compound & space group & method & ΔH$_{f}$ [eV atom⁻¹] & expt. \\
\hline
vacancy-ordered double perovskite Br$_{6}$Cs$_{2}$Sn & Fm$\bar{3}$m & vdW-DF2 & -1.30 & - \\
terbium iron garnet (Fe$_{5}$O$_{12}$Tb$_{3}$) & - & LAK & -2.65 & - \\
IrS2 & Pnma & r2SCAN-L & -0.48 & formation enthalpy = -34.6 kcal/mol (298 K) \\
zinc-blende AsGa & - & DFT (PBEsol) & -0.32 & formation enthalpy = -17 kcal/mol (298 K) \\
Ba6Ge25 & P4132 & DFT (PBEsol) & -0.33 & - \\
Y-124 (Ba$_{2}$Cu$_{4}$O$_{8}$Y) & - & HSEsol & -1.79 & - \\
GeO$_{3}$Sr & Pm$\bar{3}$m & RPBE & -1.95 & - \\
As$_{2}$Zn$_{3}$ & P4$_{2}$/nmc & BEEF-vdW & -0.15 & formation enthalpy = -136 kJ/mol \\